W3Ge2Si4 (space group Cm) | DFT (PBEsol) | electronic density of states near the Fermi level (within about 0.2 eV) 0.123 states/eV per atom
Sc2AlAs3 (space group P-6m2) | PBE+SOC | electronic density of states near the Fermi level (within about 0.2 eV) 0.196 states/eV per atom
LiAg (space group Pm3̄m), lattice parameters set to ScAg values | WC | electronic density of states near the Fermi level (within about 0.2 eV) 0.297 states/eV per atom | ⟨vF⟩ 10.09 10⁵ m/s
ZrTiN₂ (space group P4/mmm) | DFT-LDA | electronic density of states near the Fermi level (within about 0.2 eV) 0.399 states/eV per atom | ⟨vF⟩ 7.501 10⁵ m/s
B2 ZnAu (space group Pm-3m) | DFT (r2SCAN) | electronic density of states near the Fermi level (within about 0.2 eV) 0.226 states/eV per atom | ⟨vF⟩ 15.87 10⁵ m/s
Au₃In₃N₂Bi₂ (space group P4mm) | DFT (PBEsol) | electronic density of states near the Fermi level (within about 0.2 eV) 0.437 states/eV per atom
dyscrasite (Ag₃Sb) (space group Pmm2), (100)-plane biaxial strain: +2%, cell clamped out of plane | DFT (PBE) | electronic density of states near the Fermi level (within about 0.2 eV) 0.323 states/eV per atom | average in-plane stress (tensile positive) 2.966 GPa
Ti₄AlGeC₂ (space group P6̄m2) | DFT (PBE) | electronic density of states near the Fermi level (within about 0.2 eV) 0.376 states/eV per atom
NiTi₂S₂Se₂ (space group Cm) | DFT (PBEsol) | electronic density of states near the Fermi level (within about 0.2 eV) 0.381 states/eV per atom
TiNbCo₆ (space group P4/mmm), biaxial ε∥ = +0.75%, (001) plane | DFT (PBEsol) | electronic density of states near the Fermi level (within about 0.2 eV) 1.136 states/eV per atom | ΔE vs. the undeformed cell 1.252 meV per atom | average in-plane stress (tensile positive) 2.531 GPa
Pd₃CoB₄ (space group Pm), lattice parameters set to Fe₃CoB₄ values | DFT (PBE) | electronic density of states near the Fermi level (within about 0.2 eV) 0.409 states/eV per atom
Ag₂CdPb (space group F4̄3m) | LAK | electronic density of states near the Fermi level (within about 0.2 eV) 0.364 states/eV per atom | ⟨vF⟩ 10.32 10⁵ m/s
BaPbSn2S6 (space group P4/mmm) | DFT (PBEsol) (remark: doubtful) | electronic density of states near the Fermi level (within about 0.2 eV) 0.359 states/eV per atom
HfTaC₂ (space group P4/mmm) | LDA+SOC | electronic density of states near the Fermi level (within about 0.2 eV) 0.286 states/eV per atom | ⟨vF⟩ 7.497 10⁵ m/s
In₂GaSeS₃ (space group P3m1), at 6 GPa | PBE+D3(BJ) | electronic density of states near the Fermi level (within about 0.2 eV) 0.457 states/eV per atom
rocksalt InN (space group Fm3̄m), biaxial ε∥ = +0.8%, (001) plane | LDA+SOC (remark: doubtful) | electronic density of states near the Fermi level (within about 0.2 eV) 0.014 states/eV per atom
Cr₃Ge (space group Pm3̄m), biaxial ε∥ = -2.25%, (111) plane | DFT (PBEsol) (remark: doubtful: the average over energy may be far from the value at the Fermi level itself, and can even change the other way) | electronic density of states near the Fermi level (within about 0.2 eV) 1.378 states/eV per atom
PtNi₅Si₃ (space group Amm2) | DFT-LDA | electronic density of states near the Fermi level (within about 0.2 eV) 0.263 states/eV per atom
FePSe₃ (space group R3̄), at 1.5 GPa | PBE+D3(BJ) (remark: doubtful) | electronic density of states near the Fermi level (within about 0.2 eV) 0.534 states/eV per atom
TaNbW₂ (space group F4̄3m), at 12 GPa | WC | electronic density of states near the Fermi level (within about 0.2 eV) 0.591 states/eV per atom | ⟨vF⟩ 7.854 10⁵ m/s
InBi (space group P4/nmm), -2.4% uniaxial strain along [001] | DFT (PBEsol) (remark: doubtful) | electronic density of states near the Fermi level (within about 0.2 eV) 0.320 states/eV per atom
PtNi₃Si₄ (space group Pm) | MS2 | electronic density of states near the Fermi level (within about 0.2 eV) 0.263 states/eV per atom
Ga₃NPAs (space group Cm), biaxial ε∥ = +1%, (001) plane | DFT (PBE) | electronic density of states near the Fermi level (within about 0.2 eV) 0.012 states/eV per atom
Cu (space group Fm3̄m), biaxial ε∥ = +2%, (001) plane | DFT (PBEsol) (remark: doubtful: the differences between the cells may be largely numerical noise or rounding) | electronic density of states near the Fermi level (within about 0.2 eV) 0.299 states/eV per atom